DFT results

1. Cl substituting for Ir at the coincidence interface of IrAl(110) with Ta-terminated WC-type TaN(0001), one solute atom per 1.14 nm², matched at 9:16 surface cells, rotated by 5.9°, TaN strained by -0.4% and -4.2%: r2SCAN (remark: not checked against measurements; an idealized interface, with no sites tried inside the TaN; the host has moments that may be an artifact; the conductor would break within itself first) free-surface segregation energy from a substitutional site in bulk IrAl (negative if bound) (solute on the TaN fracture surface) -6.30 eV
2. S substituting for Ir at the metastable form of the coincidence interface of IrAl(110) with O-terminated α-quartz SiO2(0001), one solute atom per 1.27 nm², matched at 10:6 surface cells, rotated by 0°, SiO2 strained by 1.4% and -0.6%: r2SCAN (remark: not checked against measurements; an idealized interface, with no sites tried inside the SiO2; the partner has distorted; the clean interface may be only metastable; the host has moments that may be an artifact; the fracture surfaces are metastable; a lower, rearranged form isn't counted; the conductor would break within itself first; the bare oxygen-rich face may have a lower form) free-surface segregation energy from a substitutional site in bulk IrAl (negative if bound) (solute on the IrAl fracture surface) -6.17 eV